{"compound": "In2CoNiSb2", "system": "slab model of the (11-20) surface, approximately 9 Å thick, {110} in cubic notation, with gold replacing the outermost cobalt", "method": "PBEsol", "nearest-neighbor distance averaged over all atoms [angstrom]": 2.610, "distance between the outermost atomic planes [angstrom]": 7.154, "distance from a substituted site to the nearest host atom in the film [angstrom]": 2.779}
{"compound": "TiCo", "space_group": "Pnma", "system": "(010) surface, 8.1 Å film", "method": "r2SCAN", "nearest-neighbor distance averaged over all atoms [angstrom]": 2.332, "slab thickness between the outermost nuclei [angstrom]": 6.130, "shortest nearest-neighbor distance [angstrom]": 2.305}
{"compound": "Y2ZnAl(110)", "space_group": "No. 225", "system": "5.0 Å thick", "method": "r2SCAN", "nearest-neighbor distance averaged over all atoms [angstrom]": 3.004, "slab thickness between the outermost nuclei [angstrom]": 2.883, "shortest nearest-neighbor distance [angstrom]": 2.973}
{"compound": "Ti2WMoC4(010)", "space_group": "No. 12", "system": "4.6 Å thick", "method": "r2SCAN", "nearest-neighbor distance averaged over all atoms [angstrom]": 2.091, "slab thickness between the outermost nuclei [angstrom]": 3.164, "shortest nearest-neighbor distance [angstrom]": 2.034}
{"compound": "SrIrCuZn", "space_group": "R3m", "system": "(11-20) surface, 10.7 Å film", "method": "r2SCAN", "nearest-neighbor distance averaged over all atoms [angstrom]": 2.582, "slab thickness between the outermost nuclei [angstrom]": 8.819, "shortest nearest-neighbor distance [angstrom]": 2.448}
{"compound": "Zr4NiS8", "space_group": "C2/m", "system": "(100) surface, 4.2 Å film", "method": "PBEsol", "nearest-neighbor distance averaged over all atoms [angstrom]": 2.310, "slab thickness between the outermost nuclei [angstrom]": 3.833, "shortest nearest-neighbor distance [angstrom]": 2.138}
{"compound": "TaRu2Ge(100)", "space_group": "No. 139", "system": "6.2 Å thick", "method": "r2SCAN", "nearest-neighbor distance averaged over all atoms [angstrom]": 2.607, "slab thickness between the outermost nuclei [angstrom]": 4.436, "shortest nearest-neighbor distance [angstrom]": 2.585}
{"compound": "Ag4SnSe5", "system": "slab model of the (001) surface, t ≈ 8 Å, outermost Sn atoms replaced with Zr", "method": "PBEsol", "nearest-neighbor distance averaged over all atoms [angstrom]": 2.654, "distance between the outermost atomic planes [angstrom]": 5.925, "distance from a substituted site to the nearest host atom in the film [angstrom]": 2.559}
{"compound": "TaAu2Cu", "space_group": "P4mm", "system": "(110) surface, 6.1 Å film", "method": "r2SCAN", "nearest-neighbor distance averaged over all atoms [angstrom]": 2.679, "slab thickness between the outermost nuclei [angstrom]": 4.331, "shortest nearest-neighbor distance [angstrom]": 2.599}
{"compound": "SrMnNiAs2(100)", "space_group": "No. 119", "system": "4.0 Å thick", "method": "PBEsol", "nearest-neighbor distance averaged over all atoms [angstrom]": 2.455, "slab thickness between the outermost nuclei [angstrom]": 4.943, "shortest nearest-neighbor distance [angstrom]": 2.266}
{"compound": "HfWO4(100)", "space_group": "No. 65", "system": "13.5 Å thick", "method": "r2SCAN", "nearest-neighbor distance averaged over all atoms [angstrom]": 1.970, "slab thickness between the outermost nuclei [angstrom]": 13.23, "shortest nearest-neighbor distance [angstrom]": 1.884}
{"compound": "Hf3TaSe8", "space_group": "No. 10", "system": "isolated sheet, 2-layer-thick film", "method": "r2SCAN+D3(BJ)", "nearest-neighbor distance averaged over all atoms [angstrom]": 2.633, "distance between the outermost atomic planes [angstrom]": 9.417, "average spacing between neighboring layers [angstrom]": 6.230}
{"compound": "ScZrRu2", "space_group": "Fm-3m", "system": "(110) surface, 9.0 Å film", "method": "r2SCAN", "nearest-neighbor distance averaged over all atoms [angstrom]": 2.703, "slab thickness between the outermost nuclei [angstrom]": 6.989, "shortest nearest-neighbor distance [angstrom]": 2.671}
{"compound": "Y3Zn2Ga(110)", "space_group": "No. 123", "system": "9.9 Å thick", "method": "r2SCAN", "nearest-neighbor distance averaged over all atoms [angstrom]": 3.031, "slab thickness between the outermost nuclei [angstrom]": 7.601, "shortest nearest-neighbor distance [angstrom]": 2.996}
{"compound": "filled beta-Mn-type Mo3Pd2N(001)", "system": "5.1 Å thick", "method": "r2SCAN", "nearest-neighbor distance averaged over all atoms [angstrom]": 2.204, "slab thickness between the outermost nuclei [angstrom]": 4.195, "shortest nearest-neighbor distance [angstrom]": 1.917}
{"compound": "Mg3PtPd(110)", "space_group": "No. 63", "system": "8.8 Å thick", "method": "r2SCAN", "nearest-neighbor distance averaged over all atoms [angstrom]": 2.623, "slab thickness between the outermost nuclei [angstrom]": 8.481, "shortest nearest-neighbor distance [angstrom]": 2.552}
{"compound": "CsVSe2(001)", "space_group": "No. 15", "system": "5.3 Å thick", "method": "r2SCAN", "nearest-neighbor distance averaged over all atoms [angstrom]": 2.657, "slab thickness between the outermost nuclei [angstrom]": 4.092, "shortest nearest-neighbor distance [angstrom]": 2.254}
{"compound": "YWN3(001)", "space_group": "No. 15", "system": "11.6 Å thick", "method": "r2SCAN", "nearest-neighbor distance averaged over all atoms [angstrom]": 1.926, "slab thickness between the outermost nuclei [angstrom]": 10.78, "shortest nearest-neighbor distance [angstrom]": 1.777}
{"compound": "BaSrMgPd", "space_group": "R3m", "system": "(11-20) surface, 11.4 Å film", "method": "r2SCAN", "nearest-neighbor distance averaged over all atoms [angstrom]": 2.930, "slab thickness between the outermost nuclei [angstrom]": 9.873, "shortest nearest-neighbor distance [angstrom]": 2.645}
{"compound": "titanium orthosilicate (TiSiO4)", "space_group": "No. 113", "system": "(001) surface plane, 5.7 Å thick", "method": "HSE06", "nearest-neighbor distance averaged over all atoms [angstrom]": 1.676, "slab thickness between the outermost nuclei [angstrom]": 4.675, "shortest nearest-neighbor distance [angstrom]": 1.628}
{"compound": "Ba4CaZn", "system": "slab model of the (101) surface, ≈8-Å-thick layer with the outermost Ba substituted by Sr, indices in the ordered crystal's lattice basis", "method": "PBEsol", "nearest-neighbor distance averaged over all atoms [angstrom]": 3.484}
{"compound": "MgPSe3", "space_group": "No. 148", "system": "isolated sheet, 1-layer slab", "method": "HSE06+D3", "nearest-neighbor distance averaged over all atoms [angstrom]": 2.296, "distance between the outermost atomic planes [angstrom]": 3.424, "lattice parameter along the a axis [angstrom]": 6.379}
{"compound": "In4AlP2Sb3(100)", "space_group": "No. 5", "system": "14.6 Å thick", "method": "r2SCAN", "nearest-neighbor distance averaged over all atoms [angstrom]": 2.582, "slab thickness between the outermost nuclei [angstrom]": 14.87, "shortest nearest-neighbor distance [angstrom]": 2.386}
{"compound": "SbBO3", "space_group": "No. 2", "system": "isolated sheet, 4-layer-thick film", "method": "rVV10", "nearest-neighbor distance averaged over all atoms [angstrom]": 1.515, "distance between the outermost atomic planes [angstrom]": 22.46, "average spacing between neighboring layers [angstrom]": 6.188}